DFT results

fcc Cu Σ3(111)[1-10] symmetric tilt GB (coherent twin) with Ni solute, occupying Cu lattice sites, 3.01 solutes per nm² by r2SCAN + Landauer transport (remark: this method missed its lab check on pure metals' clean boundaries; the solute hardly binds there; the solute's site lies off the boundary plane; may not be converged) => specific resistance added to the clean boundary's 0.0687 fΩ m², specific resistance 0.0938 fΩ m², mean electron reflection probability 9.48 %, Landauer conductance per area 1.010 ×10¹⁵ S/m²
Sn at the [1-10]-tilt Σ11 (113) symmetric grain boundary in fcc Rh, occupying Rh lattice sites, 8.35 solutes per nm² by PBEsol + Landauer transport (remark: the same calculation in r2SCAN missed its lab check on pure metals' clean boundaries; may not be converged) => specific resistance added to the clean boundary's 0.549 fΩ m², specific resistance 0.750 fΩ m², mean electron reflection probability 63.8 %, Landauer conductance per area 0.8499 ×10¹⁵ S/m²
B interstitial at the (111) twin boundary of MnP-type NiSi, segregant areal density 2.63 nm^-2 by r2SCAN + Landauer transport (remark: this method missed its lab check on pure metals' clean boundaries; may not be converged) => specific resistance added to the clean boundary's 0.070 fΩ m², specific resistance 1.62 fΩ m², mean electron reflection probability 49.8 %, Landauer conductance per area 0.3072 ×10¹⁵ S/m²
fcc Ir asymmetric Σ75 grain boundary (3 -4 0)/(2 -11 10) (52.2°) with interstitial C, site ranked 82 of 160 by stability with a machine-learned interatomic potential (1 = most stable), 0.9 solute atoms/nm² by PBEsol+SOC + Landauer transport (remark: the same calculation in r2SCAN missed its lab check on pure metals' clean boundaries) => specific resistance added to the clean boundary's 0.021 fΩ m², specific resistance 0.633 fΩ m², mean electron reflection probability (incident from the (3 -4 0) grain) 55.3 %, mean electron reflection probability (incident from the (2 -11 10) grain) 54.8 %, Landauer conductance per area 0.8699 ×10¹⁵ S/m²
S solutes at the coherent Σ3 (112) twin, tilt axis [1-10], in bcc W, occupying W lattice sites, 1.36 solutes per nm² by PBEsol + Landauer transport (remark: the same calculation in r2SCAN missed its lab check on pure metals' clean boundaries; the functionals differ widely on the added resistance; may not be converged) => specific resistance added to the clean boundary's 0.136 fΩ m², specific resistance 1.10 fΩ m², mean electron reflection probability 50.3 %, Landauer conductance per area 0.4578 ×10¹⁵ S/m²
P-for-Ru substitution at the Σ7 [-111] (321) symmetrical tilt GB of RuAl (CsCl prototype), segregant areal density 1.0 nm^-2 by PBEsol + Landauer transport (remark: the same calculation in r2SCAN missed its lab check on pure metals' clean boundaries; may not be converged) => specific resistance added to the clean boundary's 0.18 fΩ m², specific resistance 1.25 fΩ m², mean electron reflection probability 63.0 %, Landauer conductance per area 0.5053 ×10¹⁵ S/m²
Σ3 (111)[1-10] symmetric tilt grain boundary of CsCl-structured NiAl with substitutional Zn on Al sites, segregant areal density 3.52 nm^-2 by r2SCAN + Landauer transport (remark: this method missed its lab check on pure metals' clean boundaries; the solute hardly binds there; the solute's site lies off the boundary plane; may not be converged) => specific resistance added to the clean boundary's 0.083 fΩ m², specific resistance 0.783 fΩ m², mean electron reflection probability 45.8 %, Landauer conductance per area 0.5850 ×10¹⁵ S/m²